We ran r2SCAN meta-GGA on CuMnTe2 (I-42d) and found that its density ρ is 5.59 g/cm³, its energy relative to competing phases is 53 meV per atom, its cohesive energy is 3.21 eV/atom and its density of states at the Fermi energy is 0.41 per eV per atom. We ran BSE on r2SCAN on nitrogen trifluoride (NF<sub>3</sub>) (P-1) and found that its F K-edge linear dichroism is 14.39 Mb and its BSE core-exciton binding energy of the first F K-edge peak is 8.3 eV. When Cs<sub>3</sub>AuBr (Ama2) is calculated with rev-vdW-DF2, the formation energy from the elements is -0.84 eV/atom. When rhombohedral aluminum carbide is calculated with r2SCAN meta-GGA, the density ρ is 2.99 g/cm³, the energy relative to competing phases is -224 meV per atom and the cohesive energy is 5.54 eV/atom. In experiments on Al4C3 (R-3m), the density is 3 g/cm³ (X-ray density, X-ray diffraction). We ran r2SCAN meta-GGA on Sc<sub>3</sub>AlB (Pm-3m) and found that its formation energy from the elements is -0.34 eV/atom. We ran r2SCAN meta-GGA on GePS (Pnna) and found that its magnetization M is 0.00 μ_B/atom. When TiAuAl (F-43m) (temperature: 300, bands: hse06, carriers: holes, doping: 19) is calculated with AMSET without the carriers' screening of phonons (r2SCAN's bands fitted to HSE06's, with spin-orbit coupling), the Fröhlich scattering rate for holes in the pristine material at 300 K is 13.3 per ps and the S (AMSET, p = 10¹⁹ cm⁻³, T = 300 K) is 553 μV K⁻¹. We ran r2SCAN+U on Hg2Ni3TeO8 (P2/c) and found that its phonon mean free path at 50% cumulative lattice thermal conductivity at 300 K (BTE, r2SCAN+U) is 93.7 nm and its relative weight of four-phonon processes in the scattering of heat-conducting phonons at 300 K (r2SCAN+U Boltzmann transport) is 5.0 %. We ran r2SCAN+rVV10 on beryllium chloride (BeCl<sub>2</sub>) (I-42d) and found that its largest principal value of the lattice thermal conductivity tensor at 300 K from r²SCAN with van der Waals interactions is 6.1 W/(m K). We ran r2SCAN meta-GGA on Zr<sub>2</sub>CoNiGeSb(112) surface (I2<sub>1</sub>2<sub>1</sub>2<sub>1</sub>) (NSP calculation) (remark: may be polar) and found that its surface energy γ is 1.92 J m⁻². We ran r2SCAN meta-GGA on Nb<sub>6</sub>RhAl (Pm-3) and found that its cell volume per atom is 17.2 Å^3/atom. When the (111) surface of TlBa3Cu8Te2Se6 (P4/mmm) is calculated with r2SCAN meta-GGA, the E<sub>vac</sub> − E<sub>F</sub> is 4.71 eV. When LiGe(11-1) surface (P2/m) is calculated with r2SCAN meta-GGA, the surface energy γ is 0.55 J m⁻². We ran strained cells' levels (r2SCAN, without spin-orbit coupling) on Y2Sc2Te3Se2S2 (P-1) (temperature: 600, bands: hse06, carriers: holes, doping: 19) and found that its hole deformation potential is 6.5 eV. We ran r2SCAN+rVV10 on In<sub>5</sub>SnO<sub>8</sub>(100) surface (F-43m) and found that its E<sub>vac</sub> − E<sub>F</sub> is 3.75 eV. When La2NbIr3Be12 (P6/mmm) is calculated with r2SCAN meta-GGA, the lowest principal value of ρ<sub>e</sub>-ph at 300 K from the r2SCAN functional is 14.57 μΩ-cm, the r2SCAN electrical resistivity anisotropy ratio (max/min) is 2.15, the resistivity due to phonon scattering at 77 K, calculated with Ziman's formula is 3.51 μΩ-cm, the temperature coefficient of the phonon-limited resistivity at 300 K in r2SCAN is 0.398 % per K, the Drude relaxation time at 300 K (r2SCAN) is 12.8 fs and the plasma energy ħω_p (r2SCAN) is 4.11 eV.